When an F atom (bonded to Xe) of intact adsorbed XeF2 on fluorinated monoclinic HfO2(-111) surface (18.3 F/nm²) (adsorbed at a surface density of 0.76 × 10¹⁴ per cm²) is calculated with r2SCAN on r2SCAN+rVV10 geometries (remark: the surface is metastable, as it has a lower form; a bond of the surface opens), the Bader effective charge of fluorine in the ground state is -0.53 e. When an O atom (in ClOP; bonded to P; accepting 2 H bonds from O) of the adsorbed product of the step O-H* + O-POCl2* → (O)2POCl* + HCl (earlier: POCl3 binds at O-H and loses Cl as HCl) on a-SiO2 (4.1 OH/nm²) (adsorbed at a surface density of 0.69 × 10¹⁴ per cm²) is calculated with HSE06 ΔSCF on r2SCAN+rVV10 geometries (remark: not checked against measurements; one small patch, and a learned potential made the glass; the surface is metastable, as it has a lower form; the product may have lower forms), the O 1s BE shift (reference: O attached to P in POCl3 vapor) is -0.19 eV. We ran transition-state theory on PBEsol on an individual ruthenium adatom on a two-monolayer pseudomorphic silver film on Pt(111) (remark: not checked against measurements; the added element's arrangement is assumed; only a scale, as the barrier is under 3 kT) and found that its k_hop per path along the easiest direction (T = 25 °C) is 3.9e+11 s⁻¹, its k_hop per path along the easiest direction (T = 100 °C) is 5.1e+11 s⁻¹, its k_hop per path along the easiest direction (T = 250 °C) is 6.9e+11 s⁻¹ and its k_hop per path along the easiest direction (T = 400 °C) is 8.2e+11 s⁻¹. When a Ti atom (bonded to 4 Cl, and to 2 O of the surface) of intact adsorbed TiCl4 on bare amorphous Al2O3 (coverage 0.90 per nm²) is calculated with HSE06 ΔSCF on r2SCAN+rVV10 geometries (remark: not checked against measurements; one small patch, and a learned potential made the glass; at best metastable, as a reacted form is lower; less sure, as electrons probably drifted into a level that the hole pulls down; less sure for a transition metal in a compound), the Ti 2p3/2 chemical shift referenced to the titanium atom bonded to 4 Cl in the free TiCl4 molecule is -0.67 eV. When the reaction HBr(g) → HBr(surface, split or whole) on initially bare rutile TiO2(110), after adsorbing 5.2 HBr per nm² (1.15 nm² cell) is calculated with rev-vdW-DF2//r2SCAN+rVV10 (remark: not checked against measurements; a rebuilt layer, which a real surface needn't reach; sensitive to the slab's thickness), the average reaction energy from zero to this coverage is -0.97 eV and the mean reaction energy between 3.5 nm⁻² and this coverage is -0.56 eV. We ran PBE0-D3(BJ)/SMD//B3LYP-D4 on Si–C bond breaking by OH⁻ ions in aqueous solution for Si(OH)3–CF3, a cluster model of an unexposed or plasma-treated low-k dielectric film (3 added explicit waters, c(etchant) = 1 mol/L, along the associative path) (remark: this method missed its lab check) and found that its Gibbs energy change ΔG for forming the prereaction complex from the separated reactants at 25 °C is -34.5 kJ mol⁻¹, its relative Gibbs energy of TS1 (Si-O bond forming and H transfer, 25 °C, separated reactants taken as zero) is 19.5 kJ mol⁻¹, its G(adduct intermediate) − G(separated reactants) at 25 °C is -28.5 kJ mol⁻¹, its free energy of the second transition state (Si–C bond breaking and hydrogen transfer) relative to the isolated reactants at 25 °C is 14.4 kJ mol⁻¹ and its product-complex free energy at 25 °C, referenced to the free reactants is -123.3 kJ mol⁻¹. We ran r2SCAN on HSE06 geometries on Mo_Zr in monoclinic ZrO2 (charge -1, spin 3/2, about C1 symmetry, nucleus: O with 2 Zr at 2.04 to 2.12 Å and 1 Mo at 2.12 Å, 2.12 Å from the atom with the most spin) and found that its ¹⁷O quadrupolar coupling constant CQ is -1.96 MHz and its atomic spin population (Voronoi partitioning) is 0.068 electrons. When the reaction Zn-O + NH3 → Zn-NH2 + H-O of one molecule with one Zn-O bond in non-crystalline InGaZnO4 (at one 1.95 Å bond picked for a low transition state and for a low product, with the attacked Zn bonded to 4 O, and the leaving O to 2 Zn, 1 Ga and 1 In at angles of 90°, 104° and 157° to the bond) is calculated with PBE0-D3(BJ) on r2SCAN+rVV10 geometries (remark: the same calculation in r2SCAN+rVV10 missed its lab check on reaction energies; a learned potential made the glass; other bonds change too; the search is unsure in glasses with a metal; the attacked bond doesn't fully break), the ΔrE relative to the infinitely separated molecule and glass, negative if exoergic is -0.41 eV. We ran transition-state theory on RPBE//r2SCAN+rVV10 on the reaction N-AlMe(NH2)* + NH3 → N-Al(NH2)2* + CH4 (co-reactant's ligand exchange; following N-H* + AlMe3 → N-AlMe2* + CH4 and then N-AlMe2* + NH3 → N-AlMe(NH2)* + CH4; the grafted Al is bonded to one N and two NH2 of the surface) on β-Si3N4(0001) with NH2 at 6.0 × 10¹⁴ cm⁻² and NH at 6.0 × 10¹⁴ cm⁻² (1.50 nm² supercell) (remark: r2SCAN+rVV10 missed its lab check on barriers) and found that its decadic logarithm of the rate of passage over the barrier (s⁻¹ per empty site) starting from gas at 1 Torr and 100 °C is -16.8, its decadic logarithm of the rate of passage over the barrier (s⁻¹ per empty site) starting from gas at 1 Torr and 200 °C is -12.7, its decadic logarithm of the rate of passage over the barrier (s⁻¹ per empty site) starting from gas at 1 Torr and 300 °C is -10.0 and its decadic logarithm of the rate of passage over the barrier (s⁻¹ per empty site) starting from gas at 1 Torr and 400 °C is -8.0. When Pt_Mg in B1 MgO (charge +1, spin 1/2, about D4h symmetry, nucleus: Pt with 6 O at 2.06 to 2.26 Å, part of the defect and with the most spin) is calculated with hybrid DFT (HSE06) (remark: transition-metal guests' couplings missed their lab check; much of the isotropic part may be the PAW potential's error; the orbital term is left out, and may be large), the isotropic hfcc for ¹⁹⁵Pt is -193 MHz. When near-interface regular Zr–O bond, a-ZrO2 on a-Al2O3 (1.3 Å into the amorphous ZrO2 from interface 1, total charge 0, reaction: Zr-O + H2 → Zr-H + H-O) is calculated with DFT (r2SCAN) (remark: one path at one site in one model; not checked against measurements), the barrier for the forward reaction is 0.38 eV, the reverse activation energy is 0.76 eV and the energy of the final state relative to the initial state is -0.38 eV.